First-principles data

With r2SCAN meta-GGA, we obtain for a neutral gallium-on-zinc antisite defect (Ga(Zn)) in GaZnMg₆ (#12) (32-atom cell, from the pure elements) a formation energy of -0.03 eV.
With HSE06 hybrid DFT, we obtain for a neutral O vacancy (next to 2 Pt and 1 Sn) in SnPtO4 (P2/m) (24-atom cell, from the pure elements) (remark: doubtful: it includes the strain energy of another functional's geometry) a formation energy of 3.11 eV.
Calculations on a neutral nitrogen vacancy (V(N)) (site 5 of 5) in Mo₃Nb₃CN₅ (#156) (48-atom cell, from the pure elements) with PET-MAD-S 1.6 (machine-learned potential) yield a formation energy of 0.86 eV.
With DFT (PBEsol), we obtain for a neutral nitrogen vacancy (V(N)) in Al₂Ti₅CN₂ (#166) (40-atom cell, from the pure elements) a formation energy of 3.94 eV.
Calculations on a neutral antimony vacancy (V(Sb)) (4-fold site) in ZnPd₄Ca₂Sb₃ (#115) (30-atom cell, from the pure elements) with r2SCAN meta-GGA yield a formation energy of 2.08 eV.
With HSE06+D3(BJ), we obtain for a neutral selenium-on-molybdenum antisite defect (Se(Mo)) in MoTiSe₄ (#8) (36-atom cell, from the pure elements) (remark: doubtful: it includes the strain energy of another functional's geometry) a formation energy of 2.31 eV.
Calculations on a neutral cobalt vacancy (V(Co)) in CuCo₂Nb (#225) (32-atom cell, from the pure elements) with r2SCAN meta-GGA yield a formation energy of 0.92 eV.
Calculations on a neutral Te-on-S antisite (site 3 of 3) in Pd4Te5S3 (P3m1) (36-atom cell, from the pure elements) with rVV10 yield a formation energy of -0.26 eV.
Calculations on a neutral C interstitial in Ba2SrIn (P4mm) (32-atom cell, from the pure elements) with MS-PBEl (remark: doubtful: it includes the strain energy of another functional's geometry) yield a formation energy of 1.01 eV.
With DFT (PBEsol), we obtain for a neutral tin vacancy (V(Sn)) in SnMoTi (#139) (30-atom cell, from the pure elements) a formation energy of 1.87 eV.
Calculations on a neutral aluminum-on-scandium antisite defect (Al(Sc)) in full-Heusler AlAu₂Sc (32-atom cell, from the pure elements) with r²SCAN+D3(BJ) yield a formation energy of 2.06 eV.
With optB88-vdW, we obtain for a neutral gallium-on-bismuth antisite defect (Ga(Bi)) in BiGaSr (#62) (24-atom cell, from the pure elements) (remark: doubtful: it includes the strain energy of another functional's geometry) a formation energy of 1.03 eV.
With r²SCAN+rVV10, we obtain for neutral interstitial boron (Bᵢ) in In₈NiSc₂ (#123) (33-atom cell, from the pure elements) a formation energy of 2.04 eV.
Calculations on a neutral Au vacancy in Pd5AuIn3 (P63/mcm) (36-atom cell, from the pure elements) with AM05 (remark: doubtful: it includes the strain energy of another functional's geometry) yield a formation energy of 1.19 eV.
Calculations on a neutral platinum vacancy (V(Pt)) in GaPtMg₂O₆ (#146) (40-atom cell, from the pure elements) with DFT (PBEsol) yield a formation energy of 6.61 eV.
With PET-MAD-S 1.6 (machine-learned potential), we obtain for a neutral ruthenium vacancy (V(Ru)) (next to 6 Ru and 8 Ta) in Ru₃Ta₂ (#139) (25-atom cell, Ru-rich) a formation energy of 2.32 eV.